Simulation summary

r2SCAN+U run on CaCrO3 [Pnma] finished: average on-site plus induced spin moment μs per Cr = 2 μB
r2SCAN+U+rVV10 run on RbKFe2Cl8 [C2/m] finished: average on-site plus induced spin moment μs per Fe = 5 μB
r2SCAN run on FeWN2 [P63/mmc] finished: average on-site plus induced spin moment μs per Fe = 3.87 μB
r2SCAN+U run on Sr2CoTeO6 [No. 2] finished: average on-site plus induced spin moment μs per Co = 3 μB
r2SCAN run on V6InGe [No. 200] (remark: With all its spins parallel, the crystal lies 39 meV per spin above this order in r2SCAN, which is far less than in the model. So its spins don't follow the model, and none of these values can be relied on) finished: average on-site plus induced spin moment μs per V = 1.63 μB
r2SCAN+U run on CrZrNbO6 [No. 102] finished: average on-site plus induced spin moment μs per Cr = 3 μB
r2SCAN+U+rVV10 run on CoSeO3·H2O [No. 14] finished: average on-site plus induced spin moment μs per Co = 3 μB
r2SCAN+U+rVV10 run on K4NiBr6 [No. 167] finished: average on-site plus induced spin moment μs per Ni = 2 μB
r2SCAN run on MnGa2Al6 [No. 189] finished: average on-site plus induced spin moment μs per Mn = 2.67 μB
r2SCAN run on Nb4FeBi2 [I4/mcm] (remark: With all its spins parallel, the crystal lies 29 meV per spin above this order in r2SCAN, which is far less than in the model. So its spins don't follow the model, and none of these values can be relied on) finished: average on-site plus induced spin moment μs per Fe = 2.92 μB
r2SCAN run on LaTaVGe2 [No. 119] (remark: With all its spins parallel, the crystal lies 21 meV per spin above this order in r2SCAN, which is far less than in the model. So its spins don't follow the model, and none of these values can be relied on) finished: average on-site plus induced spin moment μs per V = 0.77 μB
r2SCAN run on Sr2ZnPtO6 [R-3] finished: average on-site plus induced spin moment μs per Pt = 1.99 μB
r2SCAN+U run on CuNiV4O12 [C2] finished: average on-site plus induced spin moment μs per Cu = 1 μB, average on-site plus induced spin moment μs per Ni = 2 μB
r2SCAN+U run on Co2V2O5(SeO3)2 [No. 11] finished: average on-site plus induced spin moment μs per Co = 3 μB
r2SCAN run on ErMn4Al8 [No. 139] (remark: With all its spins parallel, the crystal lies 26 meV per spin above this order in r2SCAN, which is far less than in the model. So its spins don't follow the model, and none of these values can be relied on) finished: average on-site plus induced spin moment μs per Mn = 2.49 μB
r2SCAN run on Cs3Ru2OCl10 [I4/mmm] finished: average on-site plus induced spin moment μs per Ru = 1.85 μB
r2SCAN+U run on MgFeF4 [No. 65] finished: average on-site plus induced spin moment μs per Fe = 4 μB
r2SCAN run on Ti2VRh [No. 123] finished: average on-site plus induced spin moment μs per V = 1.2 μB
r2SCAN+U+rVV10 run on K2MnI2Cl2 [No. 12] finished: average on-site plus induced spin moment μs per Mn = 5 μB
r2SCAN+U run on CrVO3 [R-3] finished: average on-site plus induced spin moment μs per Cr = 3 μB, average on-site plus induced spin moment μs per V = 2 μB
r2SCAN+U run on FeIn2SnO6 [No. 1] finished: average on-site plus induced spin moment μs per Fe = 4 μB
r2SCAN run on spinel LiFeCr4O8 finished: average on-site plus induced spin moment μs per Fe = 4.65 μB, average on-site plus induced spin moment μs per Cr = 2.85 μB
r2SCAN+rVV10 run on GdI3 [No. 12] finished: average on-site plus induced spin moment μs per Gd = 7 μB
r2SCAN run on Y8CoCu2 [No. 12] finished: average on-site plus induced spin moment μs per Co = 0.93 μB
r2SCAN run on Sr2YCu2AlO7 [No. 46] finished: average on-site plus induced spin moment μs per Cu = 0.63 μB
r2SCAN run on Hf3FeAl12 [No. 123] finished: average on-site plus induced spin moment μs per Fe = 1.87 μB
r2SCAN run on K3MnH5 [No. 140] finished: average on-site plus induced spin moment μs per Mn = 5 μB
r2SCAN run on BaV6Se8 [No. 148] finished: average on-site plus induced spin moment μs per V = 2.05 μB
r2SCAN+rVV10 run on Tl2OsCl6 [No. 139] finished: average on-site plus induced spin moment μs per Os = 2 μB
r2SCAN+U run on cubic KMnF3 finished: average on-site plus induced spin moment μs per Mn = 5 μB
r2SCAN run on Mn2FeF8 [No. 121] finished: average on-site plus induced spin moment μs per Mn = 4.39 μB, average on-site plus induced spin moment μs per Fe = 4.8 μB
r2SCAN+U run on PbCrO(BO3) [Pnma] finished: average on-site plus induced spin moment μs per Cr = 3 μB